amorphous SiO2 (4.1 OH/nm²), etch step (*O)2SiF(OH) + HF(g) + NH3(g) → (*O)SiF2(OH) + *OH + NH3(g) (HF breaking the Si-O back bond, with NH3 as the proton's relay), reactant-state bonds at one Si centre: r(Si–F) = 1.59 Å, r(Si–O) = 1.59/1.61/1.63 Å, cell area = 1.45 nm²
functional: HSE06-D3(BJ)//r2SCAN+rVV10
remark: r2SCAN+rVV10 missed its lab check on barriers; one patch of a glass that a learned potential made; one site of one small amorphous model; the reference surface relaxed to a lower form; the surface is metastable, as it has a lower form
activation barrier (from the adsorbed state): 0.56 eV
transition-state energy (relative to the separated reactants): -0.91 eV
reverse barrier (from an intermediate): 0.33 eV

Ca- and W-codoped o-ZrO2 (Pca2₁), Ca at 6.25% and W at 6.25% of the cation sublattice, zero pressure, one Zr28Ca2W2O64 SQS
functional: DFT-PBEsol
remark: not checked against measurements
Hill bulk modulus: 190 GPa
Hill shear modulus: 95 GPa

the gas-phase dissociative ionization e⁻ + PbH2 → PbH + H⁺ + 2 e⁻
functional: ωB97M-V//ωB97X-D3(BJ)
remark: not checked against measurements
thermochemical threshold energy at 0 K: 15.62 eV

cubic Pt in Fm-3m, cleavage fracture on (111) planes, bulk interplanar distance at the cut d = 2.27 Å
functional: DFT-r2SCAN
remark: a lower, probably false magnetic state was set aside
rigid separation energy (at a rigid opening of 1.4 Å): 2.674 J/m²
rigid separation energy (at a rigid opening of 1.9 Å): 3.051 J/m²
rigid separation energy (at a rigid opening of 2.6 Å): 3.271 J/m²
rigid separation energy (at a rigid opening of 3.6 Å): 3.355 J/m²
rigid separation energy (rigidly separated, far apart): 3.374 J/m²

Sc-substituted GaN in the zinc blende structure, with a Sc cation site fraction of 16.7%, zero pressure, one Ga40Sc8N48 SQS
functional: DFT-PBEsol
remark: not checked against measurements
energy relative to the wurtzite phase: 25.1 meV per formula unit

Au_Ta substitutional defect in amorphous TaC, averaged over sites
functional: DFT-r2SCAN
remark: not checked against measurements; a learned potential made the glass
substitution energy (against bulk Au and bulk Ta): 3.36 eV

reaction Ir(hfac)(CO)2* + O* → Ir(hfac)(CO)* + CO2* on Ir(111), hfac: hexafluoroacetylacetonate
functional: optB88-vdW//rev-vdW-DF2
remark: this method puts whole depositions too far uphill
reaction energy (each species adsorbed separately): 0.55 eV

Al dopant on the Hf site at the 180° (010) domain wall in orthorhombic Pca2_1 Hf0.5Zr0.5O2, with the tetragonal pattern kept and the polar layers in register, cations ordered in planes that alternate along c, at -2% biaxial strain across the polar axis, charge -1, defect at (0, 0, 0) of the non-polar parent's cell, one defect per 53 Å² of wall, wall moving with oxygen staying in its cation tetrahedron
functional: PBEsol on r2SCAN+rVV10 geometries
remark: not checked against measurements; the periodic cell distorts the wall's potential step; a lower state, in which the wall leaves or distant rows reverse, isn't counted; corrected for a drift in the clean cell's energy; uncorrected for its images' field, which can attract the wall
barrier for the wall to step through the defect (easier direction): 0.125 eV
barrier for the wall to step through the defect (harder direction): 0.323 eV